Calculated properties

With r2SCAN+rVV10, we obtain for butanethiol adsorbed on clean Ru(0001) (cell footprint 1.01 nm²) a closest approach of the molecule's S to any surface Ru atom of 2.30 Å and an adsorbate net charge from Bader analysis of -0.01 e.